DFT results

## reaction Ru(chd)(CO)3(g) + 3/2 O2(g) → Ru(s) + C6H6(g) + 3 CO2(g) + H2(g), chd: 1,3-cyclohexadiene
rev-vdW-DF2 results
remark: this method missed its lab check, putting depositions too far uphill
reaction energy without zero-point or thermal corrections: -6.98 eV
free energy change of the reaction at 200 °C, 1 bar of each gas: -8.48 eV
free energy change of the reaction at 300 °C, 1 bar of each gas: -8.76 eV
free energy change of the reaction at 400 °C, 1 bar of each gas: -9.03 eV

## reaction cyclo[CH(Si)CHCHCHCH]* → (Cp)* + Si* on Si-terminated NiSi2(111)
harmonic transition-state theory on rev-vdW-DF2 results
remark: this method missed its lab check on barriers
log10 of the forward rate coefficient in s⁻¹ at 200 °C: 5.5
log10 of the forward rate coefficient in s⁻¹ at 300 °C: 7.1
log10 of the forward rate coefficient in s⁻¹ at 400 °C: 8.2
300 °C reverse rate constant per site at unit coverages, log10(k/s⁻¹): 3.8

## amorphous SiO2 with a surface OH density of 4.1 nm⁻², band of the Si-O stretch of O bonded to Hf and Si (the higher in wavenumber of 2 such; one mode per cell) at the reacting site after the step O-H* + O-Hf(NEtMe)3* → (O)2Hf(NEtMe)2* + HNEtMe (earlier: Hf(NEtMe)4 binds at O-H and loses NEtMe as HNEtMe), in-plane cell area of 1.5 nm²
r²SCAN+rVV10 results
remark: not checked against measurements; one small patch, and a learned potential made the glass; the product may have lower forms
IR intensity per cell with the field normal to the surface: 160 km/mol

## Σ3 (110) twist grain boundary in rock-salt HfN
r2SCAN meta-GGA results
remark: not checked against measurements
work of separation from the relaxed surface energies of the pristine crystal: 3.58 J/m²
W_sep (perfect crystal, cleaved on the boundary planes): 5.37 J/m²

## Si(110), with one H on each top Si atom, etch step (*Si)(*SiH)2SiH + CF3(g) → (*Si)(*SiH)2Si• + CHF3(g) (CF3• taking H), 1.25 nm² cell
HSE06-D3(BJ)//r²SCAN+rVV10 with a ωB97M-V cluster correction results
remark: not checked against measurements
adsorption energy ΔE_ads of the unreacted species (more negative = more strongly bound): -0.14 eV
E_rxn (non-interacting products minus non-interacting reactants): -1.27 eV
adsorbed product complex energy with respect to the isolated reactants: -1.41 eV
desorption energy E_des of the volatile product: 0.13 eV

## amorphous InGaZnO4, O atom (bonded to 1 Ga and 2 Zn; 3.76 Å from the defect) at an O vacancy (charge 0; the missing O was bonded to 3 In and 1 Ga; nearest metals In at 1.8 Å, In at 2.0 Å, In at 2.2 Å, Ga at 2.4 Å and Ga at 3.3 Å)
HSE06 on r²SCAN geometries results
remark: such values missed their lab check; a learned potential made the glass
C_Q(¹⁷O): 4.50 MHz

## the reaction CH3C* + O* → CH2C* + OH* on Ir(211)
r²SCAN+rVV10//rev-vdW-DF2 results
remark: the same calculation in rev-vdW-DF2 missed its lab check
E_TS − E_IS, with the reactants adsorbed separately as the initial state: 1.30 eV

## alpha-Al2O3 [R-3c], C on Al's site next to C on O's site, charge -3, C1 symmetry
RPBE at r²SCAN's lattice results
length of the defect's C-C bond: 1.262 Å

## hydroxyl-terminated wurtzite ZnO(0001) with bridging OH at a surface density of 5.6 nm⁻², C atom (in C2H3O2; bonded to 2 O and C) of reacted acetic acid (split into C2H3O2 (on Zn) and H (on O)), θ = 0.92 nm⁻²
r²SCAN ΔSCF on r²SCAN+rVV10 geometries results
remark: the slab has an unscreened polarization field; the slab's own field lowers the top's lines by roughly 0.2 eV against the substrate's; other products may be lower; less sure, as electrons probably drifted into a level that the hole pulls down
C 1s XPS peak position on a binding-energy scale zeroed at the adsorbate-free surface's vacuum level and calibrated with one measured line: 291.84 eV

## bond-breaking step that turns adsorbed CH3Cl into adsorbed CH3 plus chlorine adatom on Co/Si-terminated CoSi2(110)
rev-vdW-DF2 results
remark: not checked against measurements
reaction energy E_rxn, non-interacting separate adsorbates: -1.23 eV

## clean anatase-TiO2(101) slab, Cl atom (in Cl3MoO; bonded to Mo; Cl-Mo 2.29 Å) of reacted MoOCl4 (split into Cl3MoO (on O and Ti) and Cl (on Ti)), θ = 0.86 nm⁻²
r²SCAN on r²SCAN+rVV10 geometries results
remark: other products may be lower
initial-state Bader charge of Cl (no core hole): -0.44 e
Bader charge of Cl with the core hole (hole charge included): 0.13 e
number of electrons gained by the adsorbate on core-hole formation from Bader analysis, which overestimates the charge transfer: 0.31

## the gas-phase reaction SiH3Br → SiH3 + Br
a collision-limit estimate on CCSD(T)//PBE0-D3(BJ) results
remark: not checked against measurements
common logarithm of an upper bound on the high-pressure-limit rate constant in s⁻¹ at 200 °C: -25.4
common logarithm of an upper bound on the high-pressure-limit rate constant in s⁻¹ at 300 °C: -18.1
common logarithm of an upper bound on the high-pressure-limit rate constant in s⁻¹ at 400 °C: -12.9